Computed values

[scalar-relativistic r2SCAN] isolated neutral Sr–Ag diatomic system, for the lowest-energy unrestricted determinant found: ⟨S²⟩ value at R = 0.7 Å = 3.76, ⟨S²⟩ value at R = 0.8 Å = 0.77, ⟨S²⟩ value at R = 0.9 Å = 0.77, ⟨S²⟩ value at R = 1 Å = 0.76, ⟨S²⟩ value at R = 1.1 Å = 0.76, ⟨S²⟩ value at R = 1.2 Å = 0.76
[rev-vdW-DF2] otherwise H-passivated (110) surface of Si, band of the Si-H stretch of SiH bonded to three Si (2 modes per cell) at the reacting site before the step Si2H5* → SiH* + SiH4(g) (at two bonded surface atoms (Si-Si2H5 and Si-H)), 1.3 nm² surface cell (remark: not checked against measurements): IR intensity per cell with the field normal to the surface = 12 km/mol
[r2SCAN+rVV10//rev-vdW-DF2] surface step CH2CCH(ads) → CH2C(ads) + CH(ads) on CsCl-structured RuSi(110) with mixed Ru/Si termination (remark: not checked against measurements): reaction energy with each species adsorbed separately = 0.00 eV
[r²SCAN] Ru [P6_3/mmc, hexagonal], lithium on a ruthenium site at a coherent twin boundary (CTB) on (10-11) (remark: not checked against measurements): ΔE_seg (smaller-volume site in the fault plane, negative = segregation favored) = -0.407 eV
[scalar-relativistic r2SCAN] isolated neutral F–Ga diatomic system, lowest-lying state found, classical elastic scattering, repulsive part of the interaction, vs. relative kinetic energy (remark: not checked against measurements): elastic momentum-transfer cross section Qm at 100 eV = 2.49 Å², elastic momentum-transfer cross section Qm at 300 eV = 1.46 Å², elastic momentum-transfer cross section Qm at 1000 eV = 0.687 Å², elastic momentum-transfer cross section Qm at 3000 eV = 0.314 Å²
[r2SCAN-D4//ωB97X-D3(BJ)] gaseous SiH2(OMe2), name: (dimethyl ether)dihydridosilicon (remark: not checked against measurements): vertical IE = 7.45 eV, first adiabatic ionization energy = 6.68 eV, adiabatic electron affinity (anion is a weakly bound complex of fragments) = 0.68 eV, anion vertical detachment energy (anion consists of loosely bound fragments) = 1.59 eV
[optB88-vdW//rev-vdW-DF2] TiSi [Pnma, orthorhombic], (111)-oriented surface, outer planes as cut: Si/Ti/Ti/Si at depths of 0.0/0.3/0.5/0.8 Å, axes: 6.5 × 3.6 × 5.0 Å (remark: not checked against measurements): workfunction = 4.28 eV
[r²SCAN] InGaZnO4 with an amorphous structure, O atom (bonded to 1 In, 2 Ga and 1 Zn; 3.29 Å from the defect) at an O vacancy holding one H (charge -1; as H on metal; the missing O was bonded to 1 In, 1 Ga and 1 Zn; nearest metals Ga at 1.8 Å, Zn at 2.1 Å, In at 2.6 Å, Zn at 2.7 Å and Zn at 3.3 Å) (remark: not checked against measurements; a learned potential made the glass; it may ionize in a larger cell; metals trap two of the electrons, and in HSE06 such forms are almost never as stable as charge +1; includes a lasting rearrangement of the glass; without the cell's charged background, about 0.2 eV higher per unit of positive charge; with the core hole its sign may differ): initial-state contribution to the O 1s binding energy shift from the average over O atoms in the defect-free film = -0.28 eV, initial-state ΔBE(O 1s) vs. the same atom without the defect = -0.02 eV
[HSE] 2H-AlN, As_Al defect, charge -1, spin 1/2, about Cs symmetry, nucleus: N with 4 Al at 1.88 to 1.90 Å, 3.33 Å from the atom with the most spin, mean of 2 alike (remark: this charge is never the stable one): isotropic part of the nitrogen-14 hyperfine tensor = 5.42 MHz, ¹⁴N anisotropic hyperfine constant b (A∥ = a + 2b) = 0.85 MHz, CQ(¹⁴N) = 0.13 MHz, quadrupolar asymmetry parameter ηQ = 0.88, ∫(ρ↑ − ρ↓) dV over the atom's Voronoi cell = 0.023 electrons, s-orbital spin population in the atom's PAW sphere = 0.002 electrons
[GGA-PBEsol] anatase TiO2, (001) film at 0% biaxial strain, space group I41/amd (remark: not checked against measurements): computed energy band gap = 2.14 eV
[r²SCAN] single La atom inserted into an amorphous SiN:H network with 20 at.% H, charge state 0, averaged over the lowest-energy site in each cell (remark: not checked against measurements; the glass is a bond-switching model; charge or spin leaves the guest in some cells; the guest binds to a flaw of the glass in some cells): dissolution energy relative to bulk La = -2.22 eV, solution energy referenced to the isolated La atom = -6.15 eV
[GGA-PBEsol] perovskite-type BaTiO3 with 1 Ba on the Ti sublattice and 1 vacancy on the O sublattice per 8 formula units, single-domain Cm phase, lowest-energy configuration sampled, clamped at its stress-free lattice, 0 K, pseudocubic axes ordered a ≤ b ≤ c (remark: the same calculation in r2SCAN+rVV10 missed its lab check; the cell is polar, so this may be a frozen ferroelectric's response): εr along b between E = −1 and +1 MV/cm = 76.4, polarization change ΔP along b under a field of 1 MV/cm applied in the stiffer sense = 5.42 μC/cm², Wst (1 MV/cm, E ∥ b, stiffer sense) = 2.57 J/cm³, b-axis polarization induced by a 1 MV/cm field of the softer polarity = 7.93 μC/cm², ESD at 1 MV/cm along b (softer bias polarity) = 2.72 J/cm³